DFT results

Compound  Space group  Functional  Density [g/cm^3]  Energy above the lowest-energy combination of other phases [meV/atom]  Cohesive energy Ec [eV/atom]
SnMoO₄  P2₁3  r2SCAN+rVV10  4.96  139  5.39